Computed values

gas-phase dissociation GaBr3(SMe2)⁺ → GaBr2(SMe2)⁺ + Br; ωB97M-V//ωB97X-D3(BJ) (remark: not checked against measurements); energy of dissociation at 0 K: 0.74 eV
a-InGaZnO4, O atom (bonded to 2 In and 1 Ga; to 3 In and 1 Ga without the defect; 3.23 Å from the defect) at an O vacancy holding two H (charge +2; as one H on metal and a hydroxyl; the missing O was bonded to 2 Ga and 1 Zn; nearest metals Ga at 1.8 Å, Ga at 1.9 Å, Zn at 2.5 Å, Zn at 3.9 Å and Ga at 3.9 Å); r2SCAN (remark: such values missed their lab check; a learned potential made the glass); ¹⁷O C_Q: 4.62 MHz; electric field gradient asymmetry parameter: 0.31
intermediate minimum on the potential energy surface for the gas-phase ligand exchange NbCl5 + Al(C2H5)3 → Nb(C2H5)Cl4 + Al(C2H5)2Cl, singlet spin state, old bonds retained alongside the new; PW6B95-D3(BJ)//ωB97X-D3(BJ) (remark: not checked against measurements); enthalpy minus the summed enthalpies of the isolated reactants, all at 298 K: -95.7 kJ/mol
HCOOH(ads) → HCOO(ads) + H(ads) on Rh(111) at a Cl precoverage of 6.0 nm⁻², 1.01 nm² surface supercell; rev-vdW-DF2 (remark: not checked against measurements); reaction energy E_rxn, non-interacting separate adsorbates: -0.19 eV
t-zirconium(IV) oxide, Ir replacing Zr; r²SCAN with HSE06 band edges (remark: spin-orbit coupling matters here, and is left out; less sure for a partly filled d or f shell; the host's gap may be too narrow); (2+/5+) transition level above the valence band: 1.21 eV; (2+/5+) transition level below the conduction band: 4.50 eV; (1+/2+) double donor level above the valence band: 1.83 eV; (1+/2+) double donor level below the conduction band: 3.88 eV; (0/1+) donor level above the valence band: 2.27 eV; (0/1+) donor level below the conduction band: 3.44 eV
4H-carborundum, defect pair of As replacing Si and the N interstitial, 4H polytype, charge 0, on the Si site with 4 C at 1.89 to 1.90 Å, atom: As with 4 C at 1.88 to 1.93 Å, part of the defect; r²SCAN ΔSCF (remark: such values missed their lab check); As 3d binding energy minus that of arsenic substituting for silicon in charge state +1: -0.78 eV; As 3d initial-state CLS vs. As_Si (q = +1): -0.74 eV; As 3d XPS shift due to final-state effects (referenced to arsenic substituting for silicon in the +1 charge state): -0.04 eV
alpha-germanium; HSE06 (partly with r²SCAN force constants); phonon cutoff frequency: 9.15 THz; angle-averaged slow transverse acoustic (STA) wave speed: 2.93 km/s; direction-averaged v_FT: 3.29 km/s; angle-averaged longitudinal acoustic (LA) velocity: 5.31 km/s
gaseous SiCl2(NHtBu)⁺, singlet, cation of: (tert-butylamido)dichlorosilicon; ωB97X-D3(BJ); E_ZPE: 3.931 eV